DFT results

We ran OFR2 on GaAl4N5 (space group I-4m2, No. 119) and found that its volume is 11 Å³/atom.
We ran r2SCAN+rVV10 on Sn2NbS3Se3 (space group R3, No. 146) and found that its volume is 24 Å³/atom.